compound & case & theory & remark & ⁶⁷Zn quadrupole coupling constant (C_Q) [MHz] \\
\hline
amorphous InGaZnO4 generated with a cooling rate of 3 K/ps & Zn atom (bonded to 4 O; to 5 O without the defect; 3.64 Å from the defect) at interstitial H (charge -1; as a hydroxyl; nearest metals Ga at 2.6 Å, Ga at 2.6 Å, Zn at 3.1 Å, Zn at 3.1 Å and Zn at 3.2 Å) & HSE06 on r2SCAN geometries & such values missed their lab check; a learned potential made the glass; metals trap two of the electrons, and in HSE06 such forms are almost never as stable as charge +1; includes a lasting rearrangement of the glass & 33.2 \\